{"formula": "Ge3Si", "sg": "P3m1", "xc": "PW91", "remark": "doubtful: the gap is so narrow that the bands may be crossed or inverted", "calculated smallest direct gap [eV]": 0.031}
{"formula": "Sr₂ZnS₃", "sg": "Pnma, #62", "case": "-1.2% biaxial strain in the (001) plane", "xc": "HSE06@PBE", "calculated smallest direct gap [eV]": 3.526}
{"formula": "half-Heusler NbFeBi", "sg": "F-43m", "xc": "WC", "calculated smallest direct gap [eV]": 1.267}
{"formula": "PbGe₂SeTe₂", "sg": "P3m1, #156", "xc": "HSE06@PBE", "calculated smallest direct gap [eV]": 0.800}